DFT results

La$_{2}$O$_{2}$Te in P$\bar{3}$m1, No. 164 | r2SCAN | density: 6.41 g/cm³ | cohesive energy: 6.35 eV/atom
BaCa$_{6}$Bi$_{2}$SiO$_{6}$ in Cmcm, No. 63 | r2SCAN | formation energy: -2.60 eV/atom
Ca2As2O7 in P41212, (101) surface | r2SCAN | ionization energy: 6.95 eV
Ba$_{3}$TaF$_{11}$ in Cmc2$_{1}$, No. 36 | r2SCAN+rVV10 | formation energy: -4.02 eV/atom
Na$_{2}$Ni$_{2}$N in P4/mmm, No. 123 | r2SCAN | shear modulus: 37 GPa | Young's modulus: 99 GPa
LaAlN$_{2}$ in P4/nmm, No. 129, (101) slab | r2SCAN+rVV10 | surface energy: 1.61 J/m2
Pr3Si2 in R-3, (10-11) surface | PBEsol | work function: 3.29 eV
HfSiAs in Pnma, No. 62, (210) slab | r2SCAN | surface energy: 1.32 J/m2